DFT results

[r²SCAN+SOC] RbCaBrCl2 (space group P4/mmm): VB spin splitting = 0.00 meV, valence-band spin-splitting strength α_v = 0.00 eV Å, SOC-induced conduction-band spin splitting = 0.00 meV, spin-splitting coefficient α for conduction electrons = 0.00 eV Å
[r2SCAN] trigonal Ra₃Am₂MoO₉ (space group P3̄m1, trigonal): magnetic polarization J = 0.56 T, spin polarization at E_F = 100 %
[r2SCAN] BSCCO-2223 (Sr₂Ca₂Bi₂Cu₃O₁₀): magnitude of m_s(Cu) with SOC = 0.37 μ_B
[r²SCAN+rVV10 shifted to the HSE06 gap] Sr2BiGaS5 (space group Cmc21): refractive index along the a axis at 589 nm = 2.76, refractive index for 589 nm light polarised parallel to the b-axis = 2.68, real part of the refractive index for E ∥ c at 589 nm = 2.69